When Sn replacing As (SnAs) (site 1 of 5) in Al4As5Ga3P2 (R3m) (1 in 15) is calculated with DFT-LDA (remark: doubtful: it includes the strain energy of another functional's geometry), the substitution energy is 1.52 eV.
We ran r²SCAN on V2Mo3 (R-3m) and found that its formation energy is -0.14 eV per atom.
We ran PBEsol+DMFT on Cl6Na2Pd (R-3) and found that its largest lasting moment of a d shell in the paramagnet is 0.037 μB and its largest instantaneous moment of a d shell is 1.069 μB.
When the neutral Rh vacancy (VRh) (4-fold site) in AuGa4La2Rh3 (P-4m2) (30-atom cell) is calculated with r²SCAN, the mean outward shift of the defect site's first shell of neighbours is -0.062 Å and the largest shift of a host atom is 0.193 Å.
When the (110) surface of VMnFeGa (F-43m) (8.0 Å film) is calculated with r2SCAN+rVV10 (remark: doubtful), the work function is 4.57 eV.
We ran r2SCAN+D3(BJ) on a sheet of CuI (P-3m1) (2 layers) and found that its electron affinity is 2.51 eV. In the lab, CuI (F-43m) shows an electron affinity of 2.1 eV.
When Ga replacing Ge (GaGe) (site 2 of 4) in Ge4Sn3 (R-3m) (1 in 24) is calculated with GGA-PBEsol (remark: doubtful: it relaxed to a cell whose proportions differ from the given one's by over 8%), the substitution energy is 0.12 eV.
We ran GGA-PBEsol on the (11-20) face of Fe5Mn3 (R-3m) (3.6 Å film) (remark: not the ground state; doubtful) and found that its work function is 4.51 eV.
We ran GGA-PBEsol on a (110) film of Cs2NaTiBr6 (about 8 Å thick, with I for the outermost Br) and found that its largest spin moment on one atom is 0.902 μB.
When cubic Laves phase Co2Ti is calculated with BEEF-vdW, the density of states within about 0.4 eV of the Fermi level is 1.498 states/eV per atom.
When the neutral Ta vacancy (VTa) (next to 3 N and 3 O) in NO2SrTa (Pm) (30-atom cell) is calculated with HSE, the calculated widest gap near the Fermi level is 1.439 eV, the calculated gap between filled and empty levels is 1.439 eV, the net spin moment of the cell is 1 μB and the largest spin moment on one atom is 0.331 μB. In the lab, undoped NO2SrTa (I4/mcm) shows a band gap of 2.1 eV.
We ran r2SCAN+SOC on Bi2HgSn (Fm-3m) (remark: doubtful) and found that its density of states within about 0.2 eV of the Fermi level is 0.629 states/eV per atom and its mean Fermi velocity is 7.044 10⁵ m/s.